First-principles data

Formula & Space group & Functional & Result \\
\hline
orthorhombic Ba$_6$Sr$_2$CaZn$_3$ & Cmm2, no. 35 & r2SCAN meta-GGA & average distance d$_{avg}$ from Ca to the 4 nearest atoms 3.286 Å \\
Sr3CaSb4N4 & Cm & r2SCAN meta-GGA & average distance d$_{avg}$ from Ca to the 4 nearest atoms 2.492 Å; average distance d$_{avg}$ from Sr to the 4 nearest atoms 2.620 Å \\
monoclinic Sr$_5$CaGa$_4$As$_8$ & C2, no. 5 & HSE06 hybrid DFT & average distance d$_{avg}$ from Ca to the 4 nearest atoms 3.011 Å; average distance d$_{avg}$ from Sr to the 4 nearest atoms 3.145 Å \\